According to r2SCAN + Landauer transport, Mn at the Σ3 (112)[1-10] symmetric tilt grain boundary (coherent twin) in bcc Mo (substituting for Mo, 8.22 solute atoms per nm²) (remark: this method missed its lab check on pure metals' clean boundaries; the solute changed the boundary's structure; the functionals differ widely on the added resistance; what a magnetic solute adds depends strongly on the functional; may not be converged) has an increase in resistance-area product over the clean boundary of 0.288 fΩ m², an AR of 0.948 fΩ m², a mean electron reflectivity of 53.2 % and a G/A (Landauer) of 0.5612 ×10¹⁵ S/m².